Calculated properties

Pt4 S3 Se2 Te3 [No. 156] by SCAN (remark: doubtful: it includes the strain energy of another functional's geometry) => E_form -0.02 eV atom⁻¹
Bi4 Cd1 Ga4 Se1 [No. 160] by r2SCAN+SOC => E_form -0.14 eV atom⁻¹
C4 Ti2 V1 W1 [No. 25] by r2SCAN-L (remark: doubtful: it includes the strain energy of another functional's geometry) => E_form -0.20 eV atom⁻¹
Mo1 Se4 Ti1 [No. 187] by r2SCAN+rVV10 => E_form -0.95 eV atom⁻¹
Cl6 Fr1 Pt1 [No. 166] by HSE06 => E_form -0.76 eV atom⁻¹
S1 Se2 Te1 Zn4 [No. 121] by r2SCAN+D4 => E_form -0.80 eV atom⁻¹
Cs1 Cu1 Mg1 Se2 [No. 67] by MS-B86bl => E_form -0.94 eV atom⁻¹
CaAl2SeTe3 [P1] by LDA (remark: doubtful: it includes the strain energy of another functional's geometry) => E_form -0.82 eV atom⁻¹